DFT results

r2SCAN+D3(BJ)+SOC run on LuLi4Ag (space group P6/mmm) finished: theoretical E_gap = 0.0 eV
HISS run on MgGa2Te4(101) surface (space group I-42m), film 5.4 angstroms in thickness finished: theoretical E_gap = 2.3 eV
HSE06 hybrid DFT run on LiCrSe2, film with its surfaces parallel to the (11-20) planes, ~7 Å thick ({110} of the parent cubic lattice), outermost Li replaced by Na (remark: doubtful) finished: theoretical E_gap = 0.6 eV
rev-vdW-DF2 run on In2AlN2As(100) surface (space group Imm2), film 5.5 angstroms in thickness finished: theoretical E_gap = 0.5 eV
HSE06 hybrid DFT run on IrRhNi2Al4, (11-20) film, about 8 Å thick ({110} on the underlying cubic axes) finished: theoretical E_gap = 0.0 eV
HISS run on Pt5Ni7 (space group C2/m), (001) surface, 16.4 Å film finished: theoretical E_gap = 0.0 eV
HSE12 run on CdO (space group P63/mmc) finished: theoretical E_gap = 1.5 eV [experiment: CdO (phase not stated): band gap = 0.84 eV (100 K, indirect, thermoreflectance)]
HSE06 hybrid DFT run on TaAu5 (space group Amm2) finished: theoretical E_gap = 0.0 eV